* Co$_{2}$O (space group Pnnm, #58): r²SCAN energy of formation -0.29 eV per atom